Within r2SCAN, hexagonal V3MnB8 (P6/mmm, no. 191) is found to have a crystal density of 5.20 g/cm3, an energy relative to the most stable decomposition products of 35 meV per atom, a cohesive energy E_c of 6.20 eV atom⁻¹ and a Fermi-level density of states of 0.35 per eV per atom.
orthorhombic BiTiSiO5 (Pna2_1, no. 33) (non-spin-polarized) was studied in r2SCAN+U+rVV10, where its crystal density equals 5.54 g/cm3.
Within r2SCAN, Sr2SbF (P21/c) is found to have a volume per atom of 29.7 A^3/atom.
Sc3ZrN4 (P63/mmc) was studied in r2SCAN, where its volume per atom equals 11.5 A^3/atom.
Within r2SCAN+U, rhombohedral CuInTc2O6 (R3, no. 146) is found to have a crystal density of 6.96 g/cm3 and an energy relative to the most stable decomposition products of 122 meV per atom.
Within PBEsol+DMFT at 600 K with a fixed double counting, paramagnetic, rhombohedral Nb8Fe7IrSb8 (R3m, no. 160) is found to have a DMFT spectral gap in the paramagnetic state of 0.0 eV, a DMFT mass enhancement of 1.22, a Sommerfeld coefficient γ per formula unit from DMFT of 34.6 mJ/(mol K²), a largest equal-time local moment ⟨m_z²⟩^(1/2) from dynamical mean-field theory (DMFT) of 1.74 μB and a local magnetic moment at long times in dynamical mean-field theory of 0.21 μB.
Within HSE06+D3, monoclinic NiScAlS4 (P2/c, no. 13) is found to have a maximum local magnetic moment of 1.49 μB, a saturation magnetisation μ_0M_s of 0.00 T and an energy change from FM to the most stable non-FM ordering of -12 meV per magnetic atom.
Within r2SCAN+rVV10, monoclinic B4O5S (C2, no. 5) is found to have a crystal density of 2.17 g/cm3, an energy relative to the most stable decomposition products of 64 meV per atom and a cohesive energy E_c of 6.42 eV atom⁻¹.